Formula & Space group & Case & Functional & Result \\
\hline
Au$_2$Sc(001) & I4/mmm, tetragonal & 4.4-Å-thick slab & r²SCAN & average DOS within approximately ±0.2 eV of the Fermi level 0.734 states/eV per atom \\
IInTe & P2$_1$/c, monoclinic & 2D form, 2 ML & PBE+D3(BJ) & electron band mass 2.48 m_0 \\
Hf$_2$S$_3$Se$_3$Ti & P3m1, trigonal & substitutional As on the Se site ($\mathrm{As_{Se}}$) (site 1 of 3), substitution level 1/12 & PBE+D3(BJ) & substitution energy 1.51 eV \\
GeSc$_2$Te$_4$(100) & I-4m2, tetragonal & 14.6-Å-thick slab & HSE & theoretical bandgap 1.08 eV \\